Task: estimate the DFT (r2SCAN) result for Ru on Ni's site in NiAl (Pm-3m) (CsCl type structure, 108-site supercell).
Answer: Bader charge of Ru -3.03 e, shortest Ru-Al distance 2.51 Å, displacement of Ru off the lattice site 0.00 Å, coordination number of Ru 14, relaxation volume 3.6 Å³ and isotropic value of the elastic dipole tensor 4.0 eV

Task: estimate the DFT (r2SCAN) result for Ru on Zr's site at the coherent twin boundary through the cations on (111) in ZrN (Fm-3m).
Answer: Bader charge of Ru (on the site nearest the fault plane) -0.03 e, distance from Ru to its nearest atom (on the site nearest the fault plane) 2.126 Å, Bader charge of Ru (far from the fault) 0.06 e, distance from Ru to its nearest atom (far from the fault) 2.066 Å and relaxation volume (far from the fault) 2.4 Å³

Q: What does DFT (r2SCAN) give for Ru at an interstitial site in TiSi2 (#63)?
A: The Bader charge of Ru is -2.79 e, the magnetic moment of Ru is 0 μB, the relaxation volume is 25.2 Å³, the shortest Ru-Si distance is 2.20 Å and the shortest Ru-Ti distance is 2.79 Å.

Q: What does DFT (r2SCAN) give for an extra Ru atom in amorphous WO3 (charge +3, mean over cells) (remark: a learned potential made the glass)?
A: The Bader charge of Ru (at the transition state of migration) is 1.50 e, the net spin moment (at the transition state of migration) is 3 μB, the distance from Ru to its nearest atom (at the transition state of migration) is 1.73 Å and the strain energy of the glass (at the transition state of migration) is 5.54 eV.

Q: What does r2SCAN on r2SCAN+rVV10 geometries give for a surface Ru atom (bonded to 9 Ru, and to C of the adsorbate; level with the adsorbate-free surface's top heavy atom; one of 2 alike) beside intact adsorbed Mo(C6H6)2 on pristine Ru(0001) (areal coverage of 0.99 per square nanometer) (remark: partly dissociated, with a bond stretched by over 18%; at best metastable, as a reacted form is lower)?
A: The Bader charge of Ru (ground state) is 0.00 e and the Bader charge of Ru (with the core hole, counting its charge) is -0.27 e.

Q: What does r2SCAN on r2SCAN+rVV10 geometries give for a Ru atom (in a molecule with no bond to the surface; bonded to 7 C) of intact adsorbed tricarbonyl(1,3-cyclohexadiene)ruthenium on a-Al2O3 (7.2 OH/nm²) (areal coverage of 0.90 per square nanometer) (remark: one small patch, and a learned potential made the glass; the surface is metastable, as it has a lower form)?
A: The Bader charge of Ru (ground state) is 0.73 e, the Bader charge of Ru (with the core hole, counting its charge) is 0.35 e and the adsorbate's gain of Bader electrons with the core hole (which overstates the charge transfer) is 0.06.

Task: estimate the DFT (r2SCAN) result for Ru on Si's site in Ni2Si (Pnma).
Answer: Bader charge of Ru -0.05 e, magnetic moment of Ru 1.39 μB, relaxation volume 5.1 Å³, shortest Ru-Ni distance 2.42 Å and shortest Ru-Si distance 2.85 Å

Task: estimate the r2SCAN on r2SCAN+rVV10 geometries result for a Ru atom (in C5H5Ru; bonded to 5 C, and to 3 Rh of the surface) of reacted RuCp2 (split into C5H5Ru (on Rh) and C5H5 (on Rh)) on pristine Rh(111) (areal coverage of 1.01 per square nanometer) (remark: other products may be lower).
Answer: Bader charge of Ru (ground state) 0.37 e, Bader charge of Ru (with the core hole, counting its charge) 0.06 e and adsorbate's gain of Bader electrons with the core hole (which overstates the charge transfer) 1.18